First-principles data

At the SevenNet-l3i5 (machine-learned potential) level, the (10-10) face of hcp palladium (18.8 Å thick film) shows a surface energy of 1.03 J/m². In the lab, Pd (fcc, Fm-3m) shows a mean surface energy of 2.1 J/m².
According to DFT (PBEsol), indium-site zirconium (site 3 of 3) in In3GaO6 in R3 (1 out of 12) has a substitution energy of -4.28 eV.